DFT results

Q: What does r2SCAN+rVV10 with HSE06 band edges give for F-43m InP(100) on I-42d MgSiAs2(001), fit 2 (remark: not checked against measurements)?
A: The valence band discontinuity ΔEv (positive if higher in InP) is -0.10 eV and the conduction band discontinuity ΔEc (positive if higher in InP) is -0.48 eV.

Task: estimate the r2SCAN with HSE06 band edges result for the LaPd3/Ge(110) interface (remark: this method failed its lab check).
Answer: Schottky barrier Φn 0.48 eV and Schottky barrier Φp 0.17 eV

Q: What does r2SCAN+rVV10 give for Cd(0001) on TiSi(001) (FeB structure)?
A: The reversible work per unit area to separate the interface into two free surfaces is 1.52 J/m^2, the work of adhesion (capped at twice the metal surface energy) is 0.92 J/m^2, the contact angle θ is 0 ° and the interfacial distance is 2.15 Å.

Task: estimate the r2SCAN with HSE06 band edges result for the ErAu2/Ge(001) interface (remark: this method failed its lab check; 4f levels left out).
Answer: Schottky barrier Φn 0.44 eV and Schottky barrier Φp 0.21 eV

Task: estimate the r2SCAN+rVV10 result for FeGa3(101) [P42/mnm] grown on InGaSb2(112) [P-4m2] [zincblende (110)].
Answer: work per unit area to separate the interface into two free surfaces 1.75 J/m^2, minimum distance across the interface d_min 2.24 Å and dipole-induced potential shift at the interface 0.17 eV

Task: estimate the HSE06 + SOC result for an In0.25Ga0.75As0.6875Sb0.3125/In0.125Al0.875As0.6875Sb0.3125 heterostructure, strained to InP (001).
Answer: conduction band discontinuity ΔEc (positive if higher in In0.125Al0.875As0.6875Sb0.3125) 0.614 eV, valence band discontinuity ΔEv (positive if higher in In0.25Ga0.75As0.6875Sb0.3125) 0.420 eV, theoretical bandgap of In0.25Ga0.75As0.6875Sb0.3125 0.550 eV and theoretical bandgap of In0.125Al0.875As0.6875Sb0.3125 1.584 eV

Task: estimate the r2SCAN+rVV10 result for ScS(100) [Fm-3m] grown on Lu(10-10) [P63/mmc].
Answer: work per unit area to separate the interface into two free surfaces 1.57 J/m^2, minimum distance across the interface d_min 2.62 Å and Φ(ScS) − Φ(Lu) -0.94 eV

Task: estimate the HSE06 + SOC result for an AlxGa1−xP (x = 0.6875)/GaP heterostructure, strained to AlAs0.1875P0.8125 (001).
Answer: conduction band discontinuity ΔEc (positive if higher in GaP) 0.323 eV, valence band discontinuity ΔEv (positive if higher in Al0.6875Ga0.3125P) -0.434 eV, theoretical bandgap of Al0.6875Ga0.3125P 2.150 eV and theoretical bandgap of GaP 2.040 eV

Task: estimate the r2SCAN with hybrid band edges result for amorphous Ti0.8Hf0.2O2 on InP (remark: a learned potential made the glass; this method failed its lab check).
Answer: conduction-edge offset (Ti0.8Hf0.2O2 relative to InP) 1.375 eV and valence-edge offset (hole barrier) 2.102 eV

Q: What does r2SCAN+rVV10 give for Pm-3m LaAlO3(110) on P21/c La2Si2O7(011)?
A: The work per unit area to separate the interface into two free surfaces is 1.12 J/m^2, the minimum distance across the interface d_min is 2.31 Å and the dipole-induced potential shift at the interface is 0.48 eV.

Task: estimate the r2SCAN+rVV10 result for Nb5Se4(100) [I4/m] grown on GeTe(110) [Fm-3m] (remark: this method failed a lab check: work of separation).
Answer: work per unit area to separate the interface into two free surfaces 0.30 J/m^2

Task: estimate the r2SCAN result for interfacial hydrogen interstitial in the TiN(001)/In0.5Ga0.5As(001) contact (1.44×10¹⁴/cm²) (remark: the Fermi level reaches a band edge; an idealized interface; this method failed its lab check on Si and Ge).
Answer: n-type SBH modulation by the interfacial dopant, relative to the undoped contact 0.31 eV